First-principles data

[HSE06] BaInAs [Pnma], P substituting for As, 12.5% P: density of states within about 0.4 eV of the Fermi level = 0.139 states/eV per atom
[HSE06] BaIr2As2(100) surface [I4/mmm], 6.1 Å film: work function = 3.96 eV
[HSE12] CaLaNi4In2 [Pmm2], neutral antisite Ni on the Ca sublattice, 32-atom cell: density of states within about 0.4 eV of the Fermi level = 0.449 states/eV per atom
[r²SCAN] Sc2SSe2 [Immm], As-for-Se substitution, 4.17% As: lattice constant a = 3.723 Å, lattice constant b = 5.396 Å, lattice constant c = 11.54 Å, change in volume per atom = -0.082 %